A Zn atom (bonded to 4 O; 3.37 Å from the defect) at an O vacancy (charge 0; the missing O was bonded to 2 Ga and 1 Zn; nearest metals Ga at 1.6 Å, Ga at 1.8 Å, Zn at 2.5 Å, Zn at 3.0 Å and Zn at 3.4 Å) in amorphous Ga-Zn-O with Ga:Zn = 1:5 was studied in DFT-r2SCAN (remark: such values missed their lab check; a learned potential made the glass), where its ⁶⁷Zn quadrupole coupling constant (C_Q) equals 21.2 MHz and its asymmetry parameter of the nuclear quadrupole interaction equals 0.37.
A Zn atom (bonded to 4 O; 3.05 Å from the defect) at an O vacancy (charge 0; the missing O was bonded to 4 Zn; nearest metals Zn at 1.7 Å, Zn at 1.8 Å, Zn at 2.0 Å, Zn at 3.1 Å and Zn at 3.3 Å) in amorphous Ga-Zn-O with Ga:Zn = 1:2 was studied in HSE06 on r²SCAN geometries (remark: such values missed their lab check; a learned potential made the glass), where its ⁶⁷Zn quadrupole coupling constant (C_Q) equals 19.1 MHz.
Within DFT-r2SCAN, a Zn atom (neighbours O at 1.89 and 1.98 Å; H at 1.66 and 1.80 Å; nearest metal Zn at 2.72 Å; 1.66 Å from the defect) at an O vacancy holding two H (charge 0; as two H on metals; the missing O was bonded to 4 Zn; nearest metals Zn at 1.7 Å, Zn at 2.0 Å, Zn at 2.1 Å, Zn at 2.6 Å and In at 3.1 Å) in amorphous In-Zn-O with In:Zn = 1:5 (remark: such values missed their lab check; a learned potential made the glass) is found to have a ⁶⁷Zn quadrupole coupling constant (C_Q) of -26.9 MHz and an asymmetry parameter of the nuclear quadrupole interaction of 0.88.
A Zn atom (bonded to 4 O at 1.94 to 2.00 Å) in amorphous In-Zn-O with In:Zn = 1:2 (defect-free, melt-quenched sample 4) was studied in LAK on r²SCAN geometries (remark: such values missed their lab check; a learned potential made the glass), where its ⁶⁷Zn quadrupole coupling constant (C_Q) equals 18.8 MHz.
Within DFT-r2SCAN, a Zn atom (bonded to 4 O; 3.74 Å from the defect) at an O vacancy holding two H (charge 0; as two H on metals; the missing O was bonded to 2 Ga and 2 Zn; nearest metals Zn at 1.7 Å, Ga at 2.0 Å, Ga at 2.2 Å, Zn at 2.4 Å and Zn at 3.5 Å) in amorphous Ga-Zn-O with Ga:Zn = 2:1 (remark: such values missed their lab check; a learned potential made the glass; the sign means little, as η is near 1) is found to have a ⁶⁷Zn quadrupole coupling constant (C_Q) of 17.0 MHz and an asymmetry parameter of the nuclear quadrupole interaction of 0.90.
Within LAK on r²SCAN geometries, a Zn atom (neighbours O at 1.93, 1.97, 2.23 and 2.35 Å; H at 1.66 Å; nearest metal Ga at 2.76 Å; 1.66 Å from the defect) at interstitial H (charge -1; as H on metal; nearest metals Zn at 1.7 Å, Ga at 1.8 Å, Zn at 2.6 Å, Ga at 2.7 Å and Zn at 2.7 Å) in amorphous Ga-Zn-O with Ga:Zn = 1:1 (remark: such values missed their lab check; a learned potential made the glass; usually not the lowest form at this charge) is found to have a ⁶⁷Zn quadrupole coupling constant (C_Q) of -23.4 MHz and an asymmetry parameter of the nuclear quadrupole interaction of 0.86.
A Zn atom (bonded to 4 O at 1.95 to 1.99 Å) in amorphous In-Zn-O with In:Zn = 1:3 (defect-free, melt-quenched sample 6) was studied in r²SCAN with semicore states (remark: such values missed their lab check; a learned potential made the glass; the sign means little, as η is near 1), where its ⁶⁷Zn quadrupole coupling constant (C_Q) equals -11.8 MHz.
A Zn atom (bonded to 4 O at 1.90 to 1.97 Å) in amorphous mixed oxide of indium, gallium and zinc in the atomic proportions 2:3:1 (defect-free, melt-quenched sample 3) was studied in r²SCAN with semicore states (remark: such values missed their lab check; a learned potential made the glass), where its ⁶⁷Zn quadrupole coupling constant (C_Q) equals 25.8 MHz.
A Zn atom (bonded to 4 O; 2.67 Å from the defect) at interstitial H (charge +1; as a hydroxyl; nearest metals Ga at 2.3 Å, Zn at 2.4 Å, Zn at 2.5 Å, Zn at 2.7 Å and Ga at 2.9 Å) in amorphous In-Ga-Zn oxide (In:Ga:Zn = 1:3:2) was studied in HSE06 on r²SCAN geometries (remark: such values missed their lab check; a learned potential made the glass; includes a lasting rearrangement of the glass), where its ⁶⁷Zn quadrupole coupling constant (C_Q) equals 32.4 MHz.
Within LAK on r²SCAN geometries, a Zn atom (bonded to 4 O; 3.29 Å from the defect) at an O vacancy (charge 0; the missing O was bonded to 3 In; nearest metals In at 2.0 Å, In at 2.3 Å, In at 2.6 Å, Zn at 3.2 Å and Zn at 3.3 Å) in amorphous In-Zn oxide (In:Zn = 1:1) (remark: such values missed their lab check; a learned potential made the glass; it may ionize in a larger cell; the sign means little, as η is near 1) is found to have a ⁶⁷Zn quadrupole coupling constant (C_Q) of 27.4 MHz.
A Zn atom (bonded to 4 O; 3.51 Å from the defect) at an O vacancy holding one H (charge -1; as H on metal; the missing O was bonded to 2 In and 2 Zn; nearest metals Zn at 1.8 Å, In at 1.8 Å, Zn at 2.3 Å, In at 2.3 Å and Zn at 3.3 Å) in amorphous In-Zn oxide (In:Zn = 2:1) was studied in DFT-r2SCAN (remark: such values missed their lab check; a learned potential made the glass; the structure isn't a minimum in HSE06; it may ionize in a larger cell; metals trap two of the electrons, and in HSE06 such forms are almost never as stable as charge +1), where its ⁶⁷Zn quadrupole coupling constant (C_Q) equals 38.4 MHz and its asymmetry parameter of the nuclear quadrupole interaction equals 0.33.
Within DFT-r2SCAN, a Zn atom (bonded to 4 O; 3.82 Å from the defect) at an O vacancy (charge +2; the missing O was bonded to 1 In and 2 Ga; nearest metals Ga at 1.8 Å, In at 2.4 Å, Ga at 2.7 Å, Ga at 3.2 Å and In at 3.6 Å) in amorphous mixed oxide of indium, gallium and zinc in the atomic proportions 1:1:2 (remark: such values missed their lab check; a learned potential made the glass) is found to have a ⁶⁷Zn quadrupole coupling constant (C_Q) of 18.8 MHz and an asymmetry parameter of the nuclear quadrupole interaction of 0.34.
A Zn atom (bonded to 5 O at 1.97 to 2.16 Å) in amorphous mixed oxide of indium, gallium and zinc in the atomic proportions 3:2:1 (defect-free, melt-quenched sample 6) was studied in LAK on r²SCAN geometries (remark: such values missed their lab check; a learned potential made the glass; the sign means little, as η is near 1), where its ⁶⁷Zn quadrupole coupling constant (C_Q) equals -18.1 MHz.
Within LAK on r²SCAN geometries, a Zn atom (bonded to 6 O at 1.93 to 2.41 Å) in amorphous Ga-Zn-O with Ga:Zn = 5:1 (defect-free, melt-quenched sample 3) (remark: such values missed their lab check; a learned potential made the glass) is found to have a ⁶⁷Zn quadrupole coupling constant (C_Q) of -22.7 MHz.
Within HSE06 on r²SCAN geometries, a Zn atom (bonded to 5 O; 3.98 Å from the defect) at an O vacancy holding two H (charge 0; as one H on metal and a hydroxyl; the missing O was bonded to 2 In and 1 Ga; nearest metals Ga at 1.9 Å, In at 2.3 Å, In at 2.5 Å, Zn at 3.2 Å and Zn at 3.8 Å) in amorphous mixed oxide of indium, gallium and zinc in the atomic proportions 5:1:6 (remark: such values missed their lab check; a learned potential made the glass; it may ionize in a larger cell) is found to have a ⁶⁷Zn quadrupole coupling constant (C_Q) of -29.2 MHz.
Within DFT-r2SCAN, a Zn atom (neighbours O at 1.95, 2.08, 2.10 and 2.17 Å; H at 1.70 Å; nearest metal Ga at 2.82 Å; 1.7 Å from the defect) at an O vacancy with one H 2.9 Å away (charge -1; as H on metal; the missing O was bonded to 2 In, 1 Ga and 1 Zn; the metals nearest to the vacant site are In at 1.4 Å, Ga at 1.7 Å, In at 2.5 Å, Zn at 2.5 Å and In at 3.6 Å) in amorphous mixed oxide of indium, gallium and zinc in the atomic proportions 3:1:1 (remark: such values missed their lab check; a learned potential made the glass; metals trap two of the electrons, and in HSE06 such forms are almost never as stable as charge +1) is found to have a ⁶⁷Zn quadrupole coupling constant (C_Q) of 26.7 MHz and an asymmetry parameter of the nuclear quadrupole interaction of 0.33.
A Zn atom (bonded to 5 O; 3.17 Å from the defect) at interstitial H (charge -1; as H on metal; nearest metals Ga at 1.6 Å, In at 1.9 Å, Zn at 2.7 Å, Zn at 3.0 Å and Ga at 3.2 Å) in amorphous mixed oxide of indium, gallium and zinc in the atomic proportions 2:1:3 was studied in HSE06 on r²SCAN geometries (remark: such values missed their lab check; a learned potential made the glass; usually not the lowest form at this charge), where its ⁶⁷Zn quadrupole coupling constant (C_Q) equals 10.2 MHz.
A Zn atom (bonded to 4 O; 2.34 Å from the defect) at two interstitial H from a split H2 (charge 0; as one H on metal and a hydroxyl; the metals nearest to either H are In at 1.8 Å, Zn at 2.3 Å, In at 2.6 Å, In at 2.8 Å and In at 3.2 Å) in amorphous In-Zn-O with In:Zn = 5:1 was studied in LAK on r²SCAN geometries (remark: such values missed their lab check; a learned potential made the glass), where its ⁶⁷Zn quadrupole coupling constant (C_Q) equals 19.7 MHz.
A Zn atom (bonded to 3 O; to 4 O without the defect; 2.29 Å from the defect) at an O vacancy (charge 0; the missing O was bonded to 1 Ga and 3 Zn; nearest metals Zn at 1.2 Å, Ga at 1.9 Å, Zn at 2.3 Å, Zn at 2.6 Å and Zn at 3.6 Å) in amorphous mixed oxide of indium, gallium and zinc in the atomic proportions 2:1:2 was studied in DFT-r2SCAN (remark: such values missed their lab check; a learned potential made the glass), where its ⁶⁷Zn quadrupole coupling constant (C_Q) equals 39.6 MHz and its asymmetry parameter of the nuclear quadrupole interaction equals 0.52.
A Zn atom (bonded to 5 O; 3.78 Å from the defect) (the lower in coupling of 2 such) at an O vacancy with one H 2.8 Å away (charge -1; as H on metal; the missing O was bonded to 2 In, 1 Ga and 1 Zn; the metals nearest to the vacant site are In at 1.5 Å, In at 2.1 Å, Zn at 2.2 Å, Ga at 2.2 Å and Ga at 3.4 Å) in amorphous In-Ga-Zn oxide (In:Ga:Zn = 3:1:2) was studied in DFT-r2SCAN (remark: such values missed their lab check; a learned potential made the glass; metals trap two of the electrons, and in HSE06 such forms are almost never as stable as charge +1), where its ⁶⁷Zn quadrupole coupling constant (C_Q) equals -24.9 MHz and its asymmetry parameter of the nuclear quadrupole interaction equals 0.40.
Within LAK on r²SCAN geometries, a Zn atom (bonded to 4 O at 1.89 to 2.10 Å) (the lower in coupling of 2 such) in amorphous In-Ga-Zn oxide (In:Ga:Zn = 1:3:6) (defect-free, quenched sample 8) (remark: such values missed their lab check; a learned potential made the glass) is found to have a ⁶⁷Zn quadrupole coupling constant (C_Q) of -19.1 MHz.
Within DFT-r2SCAN, a Zn atom (bonded to 4 O; 3.65 Å from the defect) at an O vacancy (charge +2; the missing O was bonded to 3 In and 1 Ga; nearest metals In at 2.0 Å, In at 2.2 Å, Ga at 2.4 Å, In at 2.8 Å and Zn at 3.6 Å) in InGaZnO4 (amorphous, low density, 4.75 g/cm³) (remark: such values missed their lab check; a learned potential made the glass; includes a lasting rearrangement of the glass) is found to have a ⁶⁷Zn quadrupole coupling constant (C_Q) of 28.1 MHz and an asymmetry parameter of the nuclear quadrupole interaction of 0.47.
Within LAK on r²SCAN geometries, a Zn atom (bonded to 4 O at 1.91 to 2.03 Å) in amorphous mixed oxide of indium, gallium and zinc in the atomic proportions 1:2:1 (defect-free, melt-quenched sample 8) (remark: such values missed their lab check; a learned potential made the glass) is found to have a ⁶⁷Zn quadrupole coupling constant (C_Q) of 31.6 MHz.
A Zn atom (bonded to 5 O; 3.86 Å from the defect) at an O vacancy holding one H (charge -1; as H on metal; the missing O was bonded to 1 In, 1 Ga and 2 Zn; nearest metals Ga at 1.7 Å, Zn at 1.9 Å, Zn at 1.9 Å, In at 2.6 Å and Ga at 3.2 Å) in amorphous mixed oxide of indium, gallium and zinc in the atomic proportions 4:2:3 was studied in HSE06 on r²SCAN geometries (remark: such values missed their lab check; a learned potential made the glass; metals trap two of the electrons, and in HSE06 such forms are almost never as stable as charge +1; the sign means little, as η is near 1), where its ⁶⁷Zn quadrupole coupling constant (C_Q) equals 8.1 MHz.